Within LAK on r2SCAN geometries, a Ga atom (bonded to 5 O at 1.89 to 2.10 Å) in amorphous InGaZnO4 of low density (5.53 g/cm³) (defect-free, quenched sample 1) (remark: such values missed their lab check; a learned potential made the glass) is found to have a ⁷¹Ga quadrupole coupling constant (C_Q) of 12.3 MHz.
A Ga atom (bonded to 4 O at 1.81 to 1.91 Å) (the higher in coupling of 2 such) in amorphous phase of In-Ga-Zn-O with 2:2:1 cation stoichiometry (melt-quench model no. 8, without defects) was studied in LAK on r2SCAN geometries (remark: such values missed their lab check; a learned potential made the glass), where its ⁷¹Ga quadrupole coupling constant (C_Q) equals 23.0 MHz.